* a single Cu adatom at a close-packed step, with Ge in every second site of its edge, of Cu(100): r2SCAN+rVV10 (remark: the added element's arrangement is assumed) step-foot site energy referenced to the terrace -0.334 eV
* isolated Mo(ads) at step B (triangular microfacet) of Rh(111): r2SCAN+rVV10 (remark: the adatom is metastable, as it's lower once it enters or rearranges the surface; the slab's magnetism may be an artefact) step-foot site energy referenced to the terrace -0.933 eV
* a single Ru adatom at an A step (with a square microfacet), with Cu in every third site of its edge, of Ru(0001): GGA-PBEsol (remark: the added element's arrangement is assumed) step-foot site energy referenced to the terrace -1.109 eV
* single Ir adatom at an A-type step on Ir(111) with 50% Mg in the edge row, at every other site: RPBE (remark: the adatom is metastable, as it's lower once it enters or rearranges the surface; the added element's arrangement is assumed) step-foot site energy referenced to the terrace -1.207 eV
* Mo/Mo(110), single adatom at a close-packed step with alternating Mo and In edge atoms: r2SCAN+rVV10 (remark: the adatom is metastable, as it's lower once it enters or rearranges the surface; the slab's magnetism may be an artefact; the added element's arrangement is assumed) step-foot site energy referenced to the terrace -0.655 eV